First-principles data

the reaction Ni(cyclo[C(CHCH3)CHCHCHCH])(EtCp)* → Ni(EtCp)* + cyclo[C(CHCH3)CHCHCHCH]* on Al-terminated NiAl(100) was studied in harmonic transition-state theory on optB88-vdW//rev-vdW-DF2 (remark: the same calculation in rev-vdW-DF2 missed its lab check on barriers), where its log10 of the reverse rate constant in s⁻¹ at 300 °C, per site at unit coverages equals 0.5.